First-principles data

[r²SCAN+rVV10] (001)-oriented polar orthorhombic Hf0.5Zr0.5O2 (space group Pca2_1) between short-circuited (110)-oriented molybdenum electrodes, 8 cation planes thick, ordered alloy, bcc Mo strained to fit the film, abrupt single-domain model, polarization counted from cubic fluorite, with Sc in place of all the outermost cations and 1/2 O removed for each outermost cation at its top interface, polarized away from the top interface, at the interface that the polarization points toward (remark: not checked against measurements; the film reconstructed here): interface distance d from the film's terminal cations to the electrode's first atomic layer = 2.60 Å, buckling of the interfacial electrode plane = 0.31 Å, areal Bader charge density of the nearer half of the electrode = 0.61 e/nm², average net charge on the film's outermost oxygen atoms from Bader analysis = -1.26 e, maximum vertical offset Δz of the film's O from its outermost cations (positive toward the electrode) = 1.15 Å
[r²SCAN+rVV10] MFM capacitor at 0 V (ferroelectric: Pca21 Hf0.5Zr0.5O2 (111), both electrodes: Pt (111)), 6 cation planes thick, ordered alloy, fcc Pt strained to fit the film, abrupt single-domain model, polarization counted from cubic fluorite, with Ta in place of all the outermost cations and 1/2 O added for each outermost cation at its top interface, polarized toward the top interface, at the interface that the polarization points away from (remark: not checked against measurements; an electrode reconstructed): interface distance d from the film's terminal cations to the electrode's first atomic layer = 3.01 Å, buckling of the interfacial electrode plane = 0.17 Å, areal Bader charge density of the nearer half of the electrode = 0.20 e/nm², average net charge on the film's outermost oxygen atoms from Bader analysis = -1.21 e, maximum vertical offset Δz of the film's O from its outermost cations (positive toward the electrode) = 1.07 Å